Simulation summary

Compound; Space group; Functional; Elastic constant C44 [GPa]; Poisson's ratio (Hill average); Longitudinal speed of sound in a polycrystal [km/s]; Transverse speed of sound in a polycrystal [km/s]; Elastic Debye temperature [K]
MnAlGe (manganese aluminum germanide); No. 107; GGA-PBEsol; 158.1; 0.202; 6.988; 4.269; 600.9